DFT results

Sc$_3$P$_2$Bi (space group P6$_3$/mmc, #194) / PET-OMat-S (machine-learned potential) / bulk modulus 78 GPa
C18H19Cl2FeN6O3S2 (space group Cc) / rVV10 (remark: doubtful: the run may have ended in a false, metastable or unconverged electronic or spin state) / bulk modulus 15 GPa